{"formula": "trigonal SrCdZnAs₂", "sg": "P3m1", "case": "neutral As-on-Cd antisite, 45-atom simulation cell, with respect to the elemental phases", "xc": "r²SCAN", "remark": "doubtful: it includes the strain energy of another functional's geometry", "formation energy E_f [eV]": 2.28}